First-principles data

Task: estimate the r2SCAN+rVV10 result for a substrate-free ZrO$_2$ film with a thickness of 5 cation layers, cut parallel to the (101) plane of the polar Pca21 crystal (polar axis [001], no adsorbates) (remark: not checked against measurements; includes the effect of the field from its faces' net charge; it may have no barrier to the lower form; only metastable).
Answer: surface excess energy per unit area relative to the parent crystal, averaged over both sides 2.017 J m⁻², total energy relative to the bulk m-phase (P21/c) 968.6 meV per cation and energy relative to the most stable structure found for this film 26 meV per cation